{"formula": "NH2 overlayer on Mo(111)", "case": "A = 1.2 nm²", "xc": "rev-vdW-DF2", "surface work function at 13.3 adsorbates/nm² [eV]": 2.96, "mean net charge per adsorbate from Bader analysis, coverage 13.3 per nm² [e]": -0.51, "surface work function at 17.5 adsorbates/nm² [eV]": 3.29, "mean net charge per adsorbate from Bader analysis, coverage 17.5 per nm² [e]": -0.49}
{"formula": "a-In-Ga-O (cation ratio In:Ga = 2:1)", "case": "O atom (bonded to 3 In and 1 Ga; 3.12 Å from the defect) at an O vacancy (charge 0; the missing O was bonded to 2 In and 1 Ga; nearest metals In at 1.7 Å, In at 1.7 Å, Ga at 2.6 Å, Ga at 3.1 Å and Ga at 3.3 Å)", "xc": "DFT (r2SCAN)", "remark": "such values missed their lab check; a learned potential made the glass; it may ionize in a larger cell", "¹⁷O NMR quadrupolar coupling parameter C_Q [MHz]": -2.70, "electric-field-gradient (EFG) asymmetry η": 0.80}
{"formula": "zinc-blende AlAs", "sg": "F-43m, No. 216", "case": "P_Al, defects of charge +2 at 1 × 10²⁰ cm⁻³, no scattering by free electrons or holes", "xc": "HSE06 (partly with r²SCAN force constants) + T-matrix and Boltzmann transport", "remark": "the same calculation in r2SCAN missed its lab check on dopants that give free carriers; the defect's scattering is probably a little low", "lattice contribution to the thermal conductivity at 200 K [W m⁻¹ K⁻¹]": 86.6, "lattice contribution to the thermal conductivity at 400 K [W m⁻¹ K⁻¹]": 45.6, "lattice contribution to the thermal conductivity at 600 K [W m⁻¹ K⁻¹]": 30.9}
{"formula": "S substituting for Co at the coincidence interface of Si-terminated CoSi2(111) with Ti(0001)", "case": "Γ = 1/0.86 atoms/nm², 7:12 interface supercell, twisted by 10.9°, Ti lattice strained -2.2% and -2.2%", "xc": "RPBE", "remark": "the same calculation in r2SCAN missed its lab check; an idealized interface, with no sites tried inside the Ti; the partner has distorted; the fracture surfaces are metastable; a lower, rearranged form isn't counted; the interface was relaxed in a higher electronic state; the conductor would break within itself first", "solute-induced change in the work of separation per solute atom in the Rice-Wang model, solute on the Ti side after fracture (negative = embrittling) [eV]": -3.60}
{"formula": "alpha-quartz SiO2", "sg": "P3221", "case": "As on Si's site next to C on Si's site, charge +1, C1 symmetry", "xc": "HSE06 at r²SCAN's lattice", "mean separation of the defect's carbon atom from 3 neighbouring oxygen atoms [Å]": 1.277}
{"formula": "an O vacancy in a stack of monoclinic HfO2(010) between TiN(001) electrodes", "case": "4.4 Å from the electrode's outer plane at interface 1, in the monoclinic HfO2, at a site bonded to 4 Hf, 9.4×10¹³ per cm²", "xc": "hybrid DFT (HSE06)", "remark": "one site in one model", "Bader charge transfer from defect to electrode, in electrons gained by the electrode": 0.02, "smallest Hf-Hf separation across the vacancy [Å]": 3.17}
{"formula": "a-In-Ga-O (cation ratio In:Ga = 1:1)", "case": "In atom (neighbours O at 2.00, 2.05 and 2.14 Å; H at 1.71 Å; nearest metal In at 3.19 Å; 1.71 Å from the defect) at interstitial H (charge -1; as H on metal; nearest metals In at 1.7 Å, In at 2.0 Å, Ga at 3.2 Å, Ga at 3.5 Å and In at 3.5 Å)", "xc": "LAK ΔSCF on r²SCAN geometries", "remark": "not checked against measurements; a learned potential made the glass; usually not the lowest form at this charge; includes a lasting rearrangement of the glass; without the cell's charged background, about 0.2 eV higher per unit of positive charge", "In 3d core-level shift (CLS) from the mean In binding energy in the pristine film [eV]": -0.07}
{"formula": "Pb", "sg": "Fm-3m", "case": "coherent twin boundary on (111)", "xc": "DFT (r2SCAN)", "remark": "rough", "expansion normal to the fault plane [Å]": 0.01}
{"formula": "clean Ru(0001) surface", "case": "C atom (in C8H24N4Ta; bonded to 3 H and N; one of 8 alike) of reacted Ta(NMe2)5 (split into C8H24N4Ta (on Ru) and C2H6N (on Ru)), coverage = 0.99/nm2", "xc": "PBEsol ΔSCF on r²SCAN+rVV10 geometries", "remark": "not checked against measurements; other products may be lower", "ΔBE(C 1s) vs. C bonded to 3 H and N in Ta(NMe2)5(g), after adding the work function Φ of the adsorbate-free surface [eV]": 0.21}
{"formula": "clean Co(0001) surface", "case": "C atom (bonded to 3 H and N; one of 4 alike) of intact adsorbed SiMe2(NMe2)2, coverage = 1.19/nm2", "xc": "r²SCAN+rVV10", "smallest bonded C–H distance [Å]": 1.09, "maximum bond distance r_max(C–H) [Å]": 1.10, "C–N bond length [Å]": 1.48, "perpendicular height above the outermost heavy atom of the adsorbate-free substrate [Å]": 2.9}
{"formula": "lone Cu adatom on an Si-doped Cu(100) surface (1/4 of top-layer sites substituted)", "xc": "transition-state theory on RPBE with r²SCAN+rVV10's prefactor", "remark": "not checked against measurements; the added element's arrangement is assumed; the prefactor is assumed, and may be tenfold off; only a scale, as the barrier is under 3 kT", "surface exchange rate per path for the adatom at 400 °C [s⁻¹]": 4.2e+11}
{"formula": "transition structure for W(NH2NH)(OH)F4 formation by gas-phase addition of N2H4 to WOF4", "case": "on the singlet potential energy surface", "xc": "ωB97X-D3(BJ)", "absolute value of the imaginary frequency [cm-1]": 1586, "Hirshfeld charge of the first reactant fragment [e]": -0.37}